First-principles data

rev-vdW-DF2 run on reaction Al(N(CH3)2)3* → Al(N(CH3)2)2* + N(CH3)2* on Al-terminated RuAl(100) precovered with 14.9 Al per nm², lateral cell area: 1.61 nm² (remark: this method missed its lab check on clean surfaces' barriers; the surface itself rearranges; the layer is metastable) finished: activation barrier from the adsorbed reactant = 0.87 eV
CCSD(T)//ωB97X-D3(BJ) run on protonolysis reaction HfH(CH3O)3(g) + H2(g) → HfH2(CH3O)2(g) + CH3OH(g) (remark: the same calculation in ωB97M-V missed its lab check on transition metals' reaction enthalpies) finished: reaction enthalpy at 298 K = 181.7 kJ/mol
r2SCAN+rVV10 run on La2Si2O7 with an amorphous structure, reaction Si-O + CH3OH → Si-OCH3 + H-O of one molecule with one Si-O bond, lowest located in a site search for this bond type (remark: this method missed its lab check on reaction energies; a learned potential made the glass; the search is unsure in glasses with a metal; includes a lasting rearrangement of the glass) finished: reaction energy (from the free gas and the empty glass, negative if favourable) = -0.87 eV
RPBE run on diffusion of the Cu vacancy along the Σ5 (310)[001] symmetric tilt grain boundary in θ-CuAl2 (remark: not checked against measurements) finished: segregation energy from the same defect in bulk CuAl2 (negative if bound) = -0.25 eV